First-principles data

- GaMe3 adsorbed on a free monolayer of MoS2, coverage 0.72 per nm², intact: ωB97M-V//r2SCAN+rVV10 (remark: not checked against measurements) Ead (negative values indicate attraction to the surface) -0.57 eV